Computed values

compound; case; theory; result
gaseous NbCl5(NHMe2); name: pentachloro(dimethylamine)niobium; ωB97X-D3(BJ); "stockholder (Hirshfeld) charge on Nb 0.72 e; minimum Hirshfeld charge on a single Cl atom -0.20 e; most positive Hirshfeld charge on a single Cl atom -0.13 e; Hirshfeld charge on the dimethylamine ligand 0.19 e"
gaseous Nb(tBu)Cl4⁺; doublet, in loosely held pieces, cation of: (tert-butyl)tetrachloroniobium; ωB97X-D3(BJ); "stockholder (Hirshfeld) charge on Nb 0.69 e; minimum Hirshfeld charge on a single Cl atom -0.18 e; most positive Hirshfeld charge on a single Cl atom -0.11 e; Hirshfeld spin density on Nb 0.79; lowest Hirshfeld spin population on a single Cl atom 0.03; highest Hirshfeld-partitioned spin population at a single Cl center 0.08"
gaseous Nb(iPr)F4; name: tetrafluoro(isopropyl)niobium; ωB97X-D3(BJ); "stockholder (Hirshfeld) charge on Nb 1.02 e; Hirshfeld partial charge of the i-Pr group -0.02 e; minimum Hirshfeld charge on a single F atom -0.25 e; most positive Hirshfeld charge on a single F atom -0.24 e"